Crystal & Symmetry & System & measured & Method & Result \\
\hline
GaSc2N3 & Cmcm & +1.5% biaxial strain in the (100) plane & - & HSE06 & calculated minimum direct band gap 2.553 eV \\
Cd2Zn4STe2Se3 & Cm & -3% biaxial strain in the (001) plane & - & HSE06 & calculated minimum direct band gap 1.770 eV; direction-averaged in-plane stress σ$_{ip}$ (positive for tension) -3.402 GPa \\
ordered In$_{0.4}$Ga$_{0.6}$P & Cm & with the lattice vectors of In$_{2}$Ga$_{3}$As$_{5}$ & In0.4Ga0.6P (alloy, F-43m): optical gap = 1.85 eV (continuous film 3-3.5 nm thick on GaP(111), ion-implanted and annealed, light absorption edge extrapolation) & HSE06 & calculated minimum direct band gap 1.223 eV \\
Cd$_{3}$HgSe$_{2}$Te$_{2}$ & R3m & -1% (10$\bar{1}$0) biaxial strain & - & r²SCANh & calculated minimum direct band gap 0.697 eV \\
Fr2NaLiTe2 & P-4m2 & - & - & PBEsol & calculated minimum direct band gap 1.865 eV \\
PbSiAs$_{2}$ & I$\bar{4}$2d & - & - & HSEsol & calculated minimum direct band gap 0.426 eV \\
GeHfO$_{3}$ & Pm$\bar{3}$m & - & - & AM05 & calculated minimum direct band gap 1.853 eV \\
AgCuSc$_{2}$Te$_{4}$ & Ima2 & - & - & r²SCAN-L & calculated minimum direct band gap 0.669 eV \\
In$_{2}$Sc$_{2}$Al$_{3}$N$_{7}$ & I4/mmm & -0.75% (001) biaxial strain & - & LDA & calculated minimum direct band gap 0.628 eV \\
CH$_{4}$ & I$\bar{4}$3m & external pressure of 1 GPa & - & HSE06+D3 & calculated minimum direct band gap 9.699 eV \\
In4Al3P5As2 & R3m & at 6 GPa & - & HSE06 & calculated minimum direct band gap 2.185 eV \\
Sr5SSe4 & Immm & on the lattice of Ba5SSe4 & - & N12-SX & calculated minimum direct band gap 3.310 eV \\